r2SCAN run on amorphous mixed oxide of indium, gallium and zinc in the atomic proportions 2:1:1, In atom (bonded to 5 O; 3.61 Å from the defect) at an O vacancy holding one H (charge -1; as H on metal; the missing O was bonded to 1 In, 1 Ga and 1 Zn; nearest metals Ga at 1.5 Å, In at 1.8 Å, Zn at 2.1 Å, In at 3.6 Å and In at 3.6 Å) (remark: not checked against measurements; a learned potential made the glass; it may ionize in a larger cell; metals trap two of the electrons, and in HSE06 such forms are almost never as stable as charge +1; without the cell's charged background, about 0.2 eV higher per unit of positive charge; with the core hole its sign may differ) finished: initial-state ΔBE(In 1s) vs. the In mean in the defect-free film = -0.13 eV, In 1s binding energy shift in the initial-state approximation, relative to the same atom without the defect = 0.01 eV